| Formula | Space group | Functional | Result | observed |
|---|---|---|---|---|
| Li1 Zn12 | I4/mmm | r2SCAN | crystallographic density D_x 6.75 g/cm3; formation energy with respect to competing phases 36 meV/atom; atomization energy per atom 1.51 eV per atom; electronic DOS g(E_F) 0.34 per eV per atom | - |
| Ag1 Lu1 Se2 | R3m | r2SCAN+rVV10 | crystallographic density D_x 7.28 g/cm3; formation energy with respect to competing phases 29 meV/atom; atomization energy per atom 4.62 eV per atom | Ag1 Lu1 Se2 (orthorhombic, AgErSe2 type, P212121): density = 7.64 g/cm³ (X-ray density) |
| In2NbMoS4 | Pmm2 | rev-vdW-DF2 | crystallographic density D_x 5.49 g/cm3; electronic DOS g(E_F) 0.14 per eV per atom | - |
| Gd1 H6 Ir1 K1 | F4̄3m | r2SCAN | crystallographic density D_x 6.41 g/cm3; formation energy with respect to competing phases 76 meV/atom; atomization energy per atom 3.37 eV per atom; electronic DOS g(E_F) 0.36 per eV per atom | - |
| LaAgTa2O7 | I-4m2 | r2SCAN | crystallographic density D_x 7.37 g/cm3; formation energy with respect to competing phases 57 meV/atom; atomization energy per atom 6.76 eV per atom | - |
| Bi2 Mo1 O6 | Aea2 | r2SCAN | crystallographic density D_x 7.99 g/cm3; formation energy with respect to competing phases -22 meV/atom; atomization energy per atom 4.77 eV per atom | Bi2 Mo1 O6 (koechlinite, Pca21): density = 8.29 g/cm³ (calculated from X-ray cell) |
| TlTaO2I2 | P4/mmm | r2SCAN+rVV10 | crystallographic density D_x 7.38 g/cm3; formation energy with respect to competing phases 145 meV/atom; atomization energy per atom 4.90 eV per atom | - |
| Ga3 Pt12 Zn1 | Im3̄m | PBEsol | crystallographic density D_x 18.49 g/cm3; electronic DOS g(E_F) 0.74 per eV per atom | - |
| KNa7Be4I16 | Pm | r2SCAN+rVV10 | crystallographic density D_x 3.76 g/cm3; formation energy with respect to competing phases 21 meV/atom; atomization energy per atom 2.82 eV per atom | - |
| Br6 Pb1 Rb2 | I4/m | r2SCAN+rVV10 | crystallographic density D_x 4.66 g/cm3; atomization energy per atom 2.77 eV per atom | - |
| La5 O12 Sc3 | P1̄ | r2SCAN | crystallographic density D_x 5.90 g/cm3; formation energy with respect to competing phases 68 meV/atom; atomization energy per atom 7.02 eV per atom | - |
| O4 Pd3 Tl1 | Fm3̄m | r2SCAN+rVV10 | crystallographic density D_x 8.86 g/cm3; formation energy with respect to competing phases -98 meV/atom; atomization energy per atom 4.14 eV per atom | density = 8.74 g/cm³ (cubic) |